[PBEsol+DMFT] L12 AlCo₃, biaxial ε_∥ = +3%, (001) plane: calculated band gap = 0.00 eV